With r2SCAN, we obtain for an O atom (bonded to 1 Ga and 2 Zn; to 1 Ga and 3 Zn without the defect; 3.60 Å from the defect) at interstitial H (charge -1; as a hydroxyl; nearest metals Zn at 2.2 Å, Zn at 2.4 Å, Zn at 2.5 Å, Zn at 2.6 Å and Zn at 2.7 Å) in amorphous Ga-Zn oxide (Ga:Zn = 1:2) (remark: such values missed their lab check; a learned potential made the glass; metals trap two of the electrons, and in HSE06 such forms are almost never as stable as charge +1; includes a lasting rearrangement of the glass) an oxygen-17 quadrupolar coupling C_Q of 4.53 MHz and an asymmetry parameter η of the electric field gradient tensor of 0.57.

Calculations on an O atom (bonded to 2 Ga and 1 Zn at 1.81 to 1.96 Å) in a-GaZnO (Ga:Zn = 5:1) (quenched structure 6, no defects) with LAK on r²SCAN geometries (remark: such values missed their lab check; a learned potential made the glass) yield an oxygen-17 quadrupolar coupling C_Q of 4.94 MHz.

Calculations on an O atom (bonded to 4 In; 3.16 Å from the defect) at two interstitial H from a split H2 (charge 0; as one H on metal and a hydroxyl; the metals nearest to either H are In at 1.9 Å, In at 2.0 Å, In at 2.5 Å, In at 2.6 Å and In at 2.7 Å) in amorphous In-Ga-Zn oxide (In:Ga:Zn = 10:1:1) with r2SCAN (remark: such values missed their lab check; a learned potential made the glass) yield an oxygen-17 quadrupolar coupling C_Q of 2.43 MHz and an asymmetry parameter η of the electric field gradient tensor of 0.56.

With r²SCAN with semicore states, we obtain for an O atom (bonded to 3 Ga at 1.83 to 2.03 Å) in a-GaZnO (Ga:Zn = 2:1) (quenched structure 4, no defects) (remark: such values missed their lab check; a learned potential made the glass; the sign means little, as η is near 1) an oxygen-17 quadrupolar coupling C_Q of 5.11 MHz.

Calculations on an O atom (bonded to 2 In and 2 Zn at 2.02 to 2.30 Å) in amorphous In-Ga-Zn-O (In:Ga:Zn = 5:1:6) (quenched structure 5, no defects) with LAK on r²SCAN geometries (remark: such values missed their lab check; a learned potential made the glass) yield an oxygen-17 quadrupolar coupling C_Q of -2.29 MHz.

Calculations on an O atom (bonded to 1 In and 2 Ga; 2.72 Å from the defect) at an O vacancy with one H 2.0 Å away (charge -1; as H on metal; the missing O was bonded to 1 In and 2 Ga; the metals nearest to the vacant site are In at 1.5 Å, Ga at 2.0 Å, Ga at 2.6 Å, Zn at 3.3 Å and Ga at 3.4 Å) in amorphous In-Ga-Zn-O (In:Ga:Zn = 2:3:1) with LAK on r²SCAN geometries (remark: such values missed their lab check; a learned potential made the glass; it may ionize in a larger cell; metals trap two of the electrons, and in HSE06 such forms are almost never as stable as charge +1) yield an oxygen-17 quadrupolar coupling C_Q of 4.57 MHz.

With LAK on r²SCAN geometries, we obtain for an O atom (bonded to 2 Ga and 1 Zn; 3.59 Å from the defect) at an O vacancy (charge +2; the missing O was bonded to 1 Ga and 3 Zn; nearest metals Ga at 2.2 Å, Zn at 2.7 Å, Zn at 2.8 Å, Zn at 2.8 Å and Zn at 3.1 Å) in a-GaZnO (Ga:Zn = 1:1) (remark: such values missed their lab check; a learned potential made the glass; includes a lasting rearrangement of the glass) an oxygen-17 quadrupolar coupling C_Q of 4.96 MHz.

Calculations on an O atom (bonded to 2 In and 1 Zn; 2.59 Å from the defect) at an O vacancy with one H 2.4 Å away (charge -1; as H on metal; the missing O was bonded to 2 In, 1 Ga and 1 Zn; the metals nearest to the vacant site are In at 1.7 Å, Ga at 1.9 Å, Zn at 2.3 Å, In at 2.6 Å and Zn at 3.4 Å) in amorphous In-Ga-Zn oxide (In:Ga:Zn = 1:3:6) with LAK on r²SCAN geometries (remark: such values missed their lab check; a learned potential made the glass; it may ionize in a larger cell; metals trap two of the electrons, and in HSE06 such forms are almost never as stable as charge +1) yield an oxygen-17 quadrupolar coupling C_Q of 3.84 MHz.

Calculations on an O atom (bonded to 3 In and 1 Ga; 3.18 Å from the defect) at an O vacancy (charge +2; the missing O was bonded to 2 In and 1 Ga; nearest metals In at 2.3 Å, Ga at 2.3 Å, In at 2.4 Å, Ga at 3.2 Å and In at 3.4 Å) in a-InGaO (In:Ga = 3:1) with r2SCAN (remark: such values missed their lab check; a learned potential made the glass; includes a lasting rearrangement of the glass) yield an oxygen-17 quadrupolar coupling C_Q of 1.84 MHz and an asymmetry parameter η of the electric field gradient tensor of 0.61.

Calculations on an O atom (neighbours Ga at 1.96 Å (which has 5 O), Zn at 1.98 Å (4 O), Zn at 2.13 Å (5 O), In at 2.14 Å (6 O); 2.62 Å from the defect) at interstitial H (charge -1; as H on metal; nearest metals Ga at 1.6 Å, In at 2.6 Å, Ga at 2.7 Å, Zn at 2.7 Å and Ga at 2.8 Å) in amorphous In-Ga-Zn oxide (In:Ga:Zn = 2:1:1) with HSE06 on r²SCAN geometries (remark: such values missed their lab check; a learned potential made the glass; usually not the lowest form at this charge) yield an oxygen-17 quadrupolar coupling C_Q of 2.71 MHz and an asymmetry parameter η of the electric field gradient tensor of 0.60.

With r2SCAN, we obtain for an O atom (bonded to 3 Ga; 3.06 Å from the defect) at an O vacancy (charge 0; the missing O was bonded to 1 In and 2 Ga; nearest metals Ga at 1.5 Å, In at 1.8 Å, Ga at 2.3 Å, Ga at 3.2 Å and Ga at 3.4 Å) in a-InGaO (In:Ga = 1:5) (remark: such values missed their lab check; a learned potential made the glass) an oxygen-17 quadrupolar coupling C_Q of 5.33 MHz and an asymmetry parameter η of the electric field gradient tensor of 0.67.

With LAK on r²SCAN geometries, we obtain for an O atom (bonded to 3 In; 3.25 Å from the defect) at an O vacancy with one H 3.7 Å away (charge -1; as H on metal; the missing O was bonded to 4 In; the metals nearest to the vacant site are Ga at 1.7 Å, In at 1.7 Å, In at 1.8 Å, In at 3.2 Å and Zn at 3.6 Å) in amorphous In-Ga-Zn-O (In:Ga:Zn = 4:1:1) (remark: such values missed their lab check; a learned potential made the glass; it may ionize in a larger cell; metals trap two of the electrons, and in HSE06 such forms are almost never as stable as charge +1) an oxygen-17 quadrupolar coupling C_Q of 4.62 MHz.

Calculations on an O atom (bonded to 1 In and 3 Zn; 3.71 Å from the defect) at an O vacancy (charge 0; the missing O was bonded to 1 In and 2 Zn; nearest metals Zn at 1.7 Å, In at 1.8 Å, Zn at 2.3 Å, Zn at 3.4 Å and Zn at 3.5 Å) in amorphous In-Zn oxide (In:Zn = 1:1) with r2SCAN (remark: such values missed their lab check; a learned potential made the glass; the structure isn't a minimum in HSE06) yield an oxygen-17 quadrupolar coupling C_Q of 3.27 MHz and an asymmetry parameter η of the electric field gradient tensor of 0.56.

With r2SCAN, we obtain for an O atom (bonded to 1 In and 3 Zn; 2.96 Å from the defect) at an O vacancy holding one H (charge -1; as H on metal; the missing O was bonded to 2 In and 2 Zn; nearest metals In at 1.9 Å, Zn at 2.1 Å, Zn at 2.1 Å, In at 2.2 Å and Zn at 3.5 Å) in a-InZnO (In:Zn = 1:2) (remark: such values missed their lab check; a learned potential made the glass; it may ionize in a larger cell; metals trap two of the electrons, and in HSE06 such forms are almost never as stable as charge +1) an oxygen-17 quadrupolar coupling C_Q of 1.31 MHz and an asymmetry parameter η of the electric field gradient tensor of 0.57.

Calculations on an O atom (bonded to 2 In and 1 Zn; to 2 In and 2 Zn without the defect; 3.00 Å from the defect) at interstitial H (charge -1; as H on metal; nearest metals Zn at 1.7 Å, In at 1.9 Å, Zn at 2.8 Å, Zn at 3.0 Å and Zn at 3.4 Å) in a-InZnO (In:Zn = 2:1) with r2SCAN (remark: such values missed their lab check; a learned potential made the glass; usually not the lowest form at this charge; includes a lasting rearrangement of the glass) yield an oxygen-17 quadrupolar coupling C_Q of 2.76 MHz and an asymmetry parameter η of the electric field gradient tensor of 0.74.

Calculations on an O atom (bonded to 2 In and 1 Zn; 2.99 Å from the defect) at an O vacancy holding two H (charge 0; as two H on metals; the missing O was bonded to 1 In, 1 Ga and 1 Zn; nearest metals Ga at 1.7 Å, Zn at 2.1 Å, In at 2.2 Å, Zn at 3.4 Å and Ga at 3.5 Å) in amorphous In-Ga-Zn-O (In:Ga:Zn = 2:1:2) with HSE06 on r²SCAN geometries (remark: such values missed their lab check; a learned potential made the glass) yield an oxygen-17 quadrupolar coupling C_Q of 5.93 MHz.

With r2SCAN, we obtain for an O atom (of a hydroxyl; neighbours Zn at 1.88 Å (which has 4 O), Zn at 1.97 Å (5 O); H at 0.972 Å; 0.97 Å from the defect) at interstitial H (charge +1; as a hydroxyl; nearest metals Zn at 2.3 Å, Zn at 2.5 Å, Zn at 2.8 Å, Ga at 3.1 Å and Zn at 3.1 Å) in amorphous In-Ga-Zn-O (In:Ga:Zn = 3:1:2) (remark: such values missed their lab check; a learned potential made the glass; the sign means little, as η is near 1) an oxygen-17 quadrupolar coupling C_Q of 6.59 MHz and an asymmetry parameter η of the electric field gradient tensor of 0.90.

Calculations on an O atom (bonded to 1 In, 1 Ga and 1 Zn; 2.55 Å from the defect) at an O vacancy (charge 0; the missing O was bonded to 1 In, 1 Ga and 1 Zn; nearest metals Ga at 1.5 Å, In at 1.8 Å, Zn at 2.5 Å, Ga at 3.3 Å and Ga at 3.5 Å) in amorphous In-Ga-Zn-O (In:Ga:Zn = 1:4:1) with HSE06 on r²SCAN geometries (remark: such values missed their lab check; a learned potential made the glass) yield an oxygen-17 quadrupolar coupling C_Q of 4.99 MHz.

Calculations on an O atom (bonded to 1 In and 3 Zn; 3.54 Å from the defect) at an O vacancy with one H 2.1 Å away (charge -1; as H on metal; the missing O was bonded to 2 In and 2 Zn; the metals nearest to the vacant site are Zn at 1.7 Å, In at 2.0 Å, Zn at 2.3 Å, In at 2.6 Å and Zn at 2.6 Å) in a-InZnO (In:Zn = 1:3) with HSE06 on r²SCAN geometries (remark: such values missed their lab check; a learned potential made the glass; it may ionize in a larger cell; metals trap two of the electrons, and in HSE06 such forms are almost never as stable as charge +1) yield an oxygen-17 quadrupolar coupling C_Q of -1.83 MHz.

Calculations on an O atom (bonded to 2 In and 2 Ga at 1.90 to 2.47 Å) in amorphous In-Ga-Zn-O (In:Ga:Zn = 1:3:2) (quenched structure 6, no defects) with LAK on r²SCAN geometries (remark: such values missed their lab check; a learned potential made the glass) yield an oxygen-17 quadrupolar coupling C_Q of -3.13 MHz.

Calculations on an O atom (bonded to 3 Ga at 1.86 to 1.98 Å) in a-Ga2O3 (quenched structure 6, no defects) with r²SCAN with semicore states (remark: such values missed their lab check; a learned potential made the glass) yield an oxygen-17 quadrupolar coupling C_Q of 5.85 MHz.

Calculations on an O atom (bonded to 3 In at 2.09 to 2.13 Å) (the lower in coupling of 2 such) in a-InZnO (In:Zn = 5:1) (quenched structure 6, no defects) with LAK on r²SCAN geometries (remark: such values missed their lab check; a learned potential made the glass) yield an oxygen-17 quadrupolar coupling C_Q of 3.27 MHz.

With LAK on r²SCAN geometries, we obtain for an O atom (bonded to 3 Ga; 2.76 Å from the defect) at interstitial H (charge -1; as H on metal; nearest metals Ga at 1.8 Å, In at 2.0 Å, In at 2.1 Å, Ga at 3.0 Å and Ga at 3.6 Å) in a-InGaO (In:Ga = 1:2) (remark: such values missed their lab check; a learned potential made the glass; usually not the lowest form at this charge) an oxygen-17 quadrupolar coupling C_Q of 5.62 MHz.

Calculations on an O atom (bonded to 4 In at 2.12 to 2.24 Å) in a-In2O3 (quenched structure 6, no defects) with r²SCAN with semicore states (remark: such values missed their lab check; a learned potential made the glass; the sign means little, as η is near 1) yield an oxygen-17 quadrupolar coupling C_Q of 2.34 MHz.